Simulation summary

crystal	space group	method	remark	net magnetic moment [μB per atom]
Nb2TiO4	P1, no. 1	r²SCAN+U	-	0.00
AlZr3B8	P6/mmm, no. 191	r²SCAN	-	0.00
Ir2Si3Te3	R-3	r²SCAN+D4	-	0.00
AlLi2NF2	P4/nmm, no. 129	r²SCAN	-	0.00
GaZrO4	C2/m	r²SCAN+rVV10	-	0.00
TlSnF3	Cc	r²SCAN	-	0.00
MgLiCsH4	P63mc, no. 186	r²SCAN	-	0.00
In3O5	P21/c, no. 14	r²SCAN	the magnetic order is undecided	0.00
K14Se3P4O16	P1, no. 1	r²SCAN	-	0.00
InNb3O6	P1	r²SCAN	-	0.00
discandium trisulfide	R-3, no. 148	r²SCAN	-	0.00
Hf2InFeO6	Ibca, no. 73	r²SCAN+U	the magnetic order is undecided	0.00
cadmium germanium nitride	Pna21, no. 33	HSE	-	0.00
Sc5C2	I41/a, no. 88	r²SCAN	-	0.00
Ti6K5Te12	Pm, no. 6	r²SCAN+rVV10	the magnetic order is undecided	0.22
FeMn2Ti3N	Fd-3m, no. 227	GGA-PBEsol	-	0.31
SnSb3Te	R-3m, no. 166	r²SCAN+rVV10	-	0.00
Gd4KH3Br8	Pmm2, no. 25	r²SCAN	the magnetic order is undecided	0.00
CuMn2Ti3O	Imm2, no. 44	r²SCAN	the magnetic order is undecided	0.25
WPtCl6	P-1, no. 2	r²SCAN+rVV10	-	0.00
GaNi3As3	P21/m, no. 11	r²SCAN+rVV10	-	0.00
ScGe3	Cmmm, no. 65	r²SCAN	-	0.00
YMn3O5	R3m	r²SCAN	-	0.00
In3Ir12HfB2	P-4m2, no. 115	r²SCAN	-	0.00
CoMnTe	F-43m	r²SCAN	-	1.33
Co2Zr2TaN5	P1	r²SCAN+rVV10	-	0.00
RhLaS3	Pnma, no. 62	r²SCAN	-	0.00
HfInAg3O5	P21/m, no. 11	r²SCAN	-	0.00
InCr2As3	Cmc21, no. 36	r²SCAN+rVV10	-	0.00
BiB2Se6	P1, no. 1	r²SCAN+rVV10	-	0.00
Be3Sb2P4	P-3m1	r²SCAN+rVV10	-	0.00
YSbSe4	P-3m1	r²SCAN+rVV10	-	0.00